{"formula": "BaSb", "sg": "#189", "case": "conduction-band electrons", "xc": "r2SCAN + spin-orbit coupling", "remark": "The undoped crystal's own electrons and holes change the coefficient by 10 μV/K or more up to 10¹⁹ per cm³ at 600 K and up to 10¹⁹ at 900 K, and the second set's often at heavier doping and lower temperature too. Those values hang on the gap, and on giving electrons and holes the same relaxation time. r2SCAN usually makes a gap too narrow. HSE06 gives these bands a gap of 0.51 eV", "thermopower at 300 K for a doping level of 1e+18 cm⁻³ [μV/K]": -430, "thermopower at 300 K for a doping level of 1e+19 cm⁻³ [μV/K]": -242, "thermopower at 300 K for a doping level of 1e+20 cm⁻³ [μV/K]": -103, "thermopower at 300 K for a doping level of 1e+21 cm⁻³ [μV/K]": -47}